Simulation summary

Compound & Method & Remark & net magnetization [μB/atom] \\
\hline
trirutile Ta₂CoO₆ & r2SCAN0 & in its own antiferromagnetic order & 0.00 \\